Calculated properties

hexagonal Zr<sub>3</sub>Sn (P6<sub>3</sub>/mmc)
functional: rev-vdW-DF2
density of states within about 0.4 eV of the Fermi level: 0.995 states/eV per atom

tetragonal YGaGe<sub>2</sub> (P4/mmm)
functional: r2SCAN+rVV10
density of states within about 0.4 eV of the Fermi level: 0.358 states/eV per atom

tetragonal NbAl (P4/mmm)
functional: HSE06
density of states within about 0.4 eV of the Fermi level: 0.419 states/eV per atom
elastic constant C11: 352.3 GPa
elastic constant C12: 34.01 GPa
elastic constant C13: 106.2 GPa
elastic constant C33: 232.6 GPa
elastic constant C44: 113.3 GPa

tetragonal Au<sub>2</sub>Ga (I4/mmm)
functional: PBEsol
density of states within about 0.4 eV of the Fermi level: 0.300 states/eV per atom
shear modulus (Hill average): 8.38 GPa
Young's modulus (Hill average): 24.59 GPa
elastic constant C11: 129.4 GPa
elastic constant C12: 121.1 GPa
elastic constant C13: 133.0 GPa

Ba2PtCuBiSb (P-6m2), 1 + 1 superlattice
functional: MGGAC
density of states within about 0.4 eV of the Fermi level: 0.303 states/eV per atom

tetragonal MnCr (P4/nmm), 4 + 4 superlattice
functional: BEEF-vdW
density of states within about 0.4 eV of the Fermi level: 1.317 states/eV per atom

orthorhombic YLuGe<sub>2</sub> (Pmma), 1 + 1 superlattice
functional: PBEsol
density of states within about 0.4 eV of the Fermi level: 0.476 states/eV per atom
shear modulus (Hill average): 59.87 GPa
Young's modulus (Hill average): 146.9 GPa
Poisson's ratio (Hill average): 0.227
longitudinal speed of sound in a polycrystal: 4.603 km/s
transverse speed of sound in a polycrystal: 2.736 km/s

monoclinic molybdenum diarsenide (C2/m)
functional: rev-vdW-DF2
density of states within about 0.4 eV of the Fermi level: 0.407 states/eV per atom

tetragonal UCuP<sub>2</sub> (P4/nmm)
functional: HISS
density of states within about 0.4 eV of the Fermi level: 0.248 states/eV per atom
spin polarisation near the Fermi level: 27.10 %
largest spin moment on one atom: 1.904 μB

Zr4FeCo (I422)
functional: LDA (VWN)
density of states within about 0.4 eV of the Fermi level: 1.091 states/eV per atom

orthorhombic BaAuGa (Pnma)
functional: LDA
density of states within about 0.4 eV of the Fermi level: 0.528 states/eV per atom

rhombohedral TaWS<sub>4</sub> (R3m), 2 + 2 superlattice
functional: rVV10
density of states within about 0.4 eV of the Fermi level: 0.344 states/eV per atom